At the r2SCAN level, chalcopyrite cadmium germanium arsenide in #122 (remark: doubtful: the gap is so narrow that the bands may be crossed or inverted) shows a computed E_gap of 0.10 eV. When it is measured, the band gap is 0.53 eV. At the PBEsol level, Cu1 Rh1 Sc1 Si2 in #119 shows a mean density of states in a window of roughly ±0.2 eV centred on EF of 0.641 states/eV per atom, a Voigt–Reuss–Hill shear modulus of 53.17 GPa, an aggregate Young's modulus Y (VRH) of 142.8 GPa, a second-order elastic constant C11 of 191.9 GPa, a second-order elastic constant C12 of 100.9 GPa and a second-order elastic constant C13 of 143.1 GPa. At the PBEsol level, Al5 Ni1 in #140 shows an electrical resistivity at 300 K of 12.3 μΩ-cm. According to HSE12s, Cd5 S1 Se5 Zn1 in #146 ((0001) in-plane biaxial strain of +0.5%) has a volume per atom of 27.5 Å3/atom. According to rVV10, Pt1 Se6 Sn1 Ti1 in #8 has a computed smallest direct gap of 0.278 eV. At the BEEF-vdW level, Rb1 S4 Tl1 Y2 in #187 shows a second-order elastic constant C33 of 76.84 GPa, a second-order elastic constant C44 of 21.08 GPa, a ν (Hill average) of 0.255, a longitudinal sound speed in the polycrystalline material of 4.092 km/s, a transverse elastic wave velocity in the polycrystal of 2.345 km/s and a Debye temperature from elastic constants of 257.0 K. According to HSE06, Mo2N in P63/mmc has a ΔHf of -0.26 eV/atom. Experiment gives Mo2N (phase not stated) a formation enthalpy of -19.5 kcal/mol (298.15 K, combustion calorimetry). At the PBEsol+DMFT level, Co1 Sc3 in #194 (constrained to the Sc3Sn lattice) shows a largest local d moment surviving at long times in the paramagnet of 0.486 μ_B, a largest unscreened (instantaneous) d-shell local moment of 1.604 μ_B and a QP mass enhancement of 1.228. At the WC level, perovskite strontium ferrate(IV) (+3% [001] uniaxial strain) shows a mean density of states in a window of roughly ±0.2 eV centred on EF of 0.228 states/eV per atom, a spin polarization P close to the Fermi level of -28.38 % and a largest local magnetic moment (spin contribution) of 2.783 μ_B. Experiment gives unstrained SrFeO3 (cubic perovskite, Pm-3m) an ordered moment of 2.7 μB (for Fe, spiral order, near-stoichiometric oxygen). According to r2SCAN, PdAl2 in Fm-3m has a lattice parameter a of 5.901 Å, a density of 5.185 g/cm^3 and a mean distance to the closest neighbouring atom of 2.555 Å. According to MS-PBEl, TiIrAgAl6 in P4mm (on the lattice of TiIrCuAl6) has a computed E_gap of 0.00 eV. According to PBEsol, B27 titanium monosilicide ((100) in-plane biaxial strain of -0.8%) has a volume per atom of 14.4 Å3/atom. According to HSE06, Cd6 S5 Se1 in #25 has a computed E_gap of 1.87 eV. At the SevenNet-l3i5 (machine-learned potential) level, Al2 As1 In3 Sb4 in #160 shows a second-order elastic constant C44 of 13.08 GPa, a ν (Hill average) of 0.338, an empirical Vickers hardness estimate of 2.357 GPa, a longitudinal sound speed in the polycrystalline material of 3.610 km/s, a transverse elastic wave velocity in the polycrystal of 1.787 km/s and a Debye temperature from elastic constants of 186.9 K. At the optB88-vdW level, Au4 Si1 in #121 (-1.5% [110] uniaxial strain) shows a mean density of states in a window of roughly ±0.2 eV centred on EF of 0.118 states/eV per atom, an elastic strain energy of 0.137 meV/atom and a uniaxial stress (+ tensile, − compressive) of -0.341 GPa. According to PBEsol, BeZn4SeTe4 in Imm2 (+0.5% biaxial strain in the (100) plane) has a computed E_gap of 1.35 eV.